- a single Mo adatom on bare Si(100), with buckled dimers (p(2×2)): r2SCAN+rVV10 (remark: it lies within the top layers, so is no ordinary adatom) nearest-neighbor Si distance at the lowest-energy site 2.28 Å, adatom height at the lowest-energy site, relative to the outermost atom of the clean surface -0.30 Å, Bader partial charge at the energetically preferred site 0.05 e, magnitude of the adatom's Hirshfeld magnetic moment (spin only) at the lowest-energy site 0.00 Bohr magnetons
- single Au adatom on clean NiSi(010) (Pnma setting with b as the shortest axis): r2SCAN+rVV10 (remark: the thin slab distorts; the surface is metastable, as it has a lower form) shortest adatom–Si bond length at the saddle point of the hop with the lowest activation energy 2.37 Å, height h at the TS of the most favorable hop, above the top atom of the clean surface 1.59 Å, Bader charge at the saddle point for the most favorable hop -0.72 e, adatom spin moment magnitude (Hirshfeld) at the lowest-barrier hopping saddle point 0.00 Bohr magnetons
- a single W adatom on Cu(100) with Si in a quarter of its top layer: r2SCAN+rVV10 (remark: the adatom is metastable, as it's lower once it enters or rearranges the surface; functionals disagree on its spin; the added element's arrangement is assumed) nearest-neighbor Si distance at the lowest-energy site 2.36 Å, adatom height at the lowest-energy site, relative to the outermost atom of the clean surface 1.53 Å, Bader partial charge at the energetically preferred site 0.08 e, magnitude of the adatom's Hirshfeld magnetic moment (spin only) at the lowest-energy site 2.53 Bohr magnetons